First-principles data

rhombohedral CaAl2HfO6 [R32, rhombohedral], at 5 GPa by DFT-PBE => theoretical band gap 4.03 eV
triclinic ordered Si2.75Ge0.25N4 [P1, triclinic], +1% uniaxial strain along [001] by DFT-r2SCAN => theoretical band gap 4.94 eV